Simulation summary

| Formula | Space group | Case | Theory | Surface formation energy [J/m2] |
|---|---|---|---|---|
| orthorhombic SrMg₆La₅ | Immm | (100) facet, 8.3 Å film | PET-MAD-S 1.6 (machine-learned potential) | 0.75 |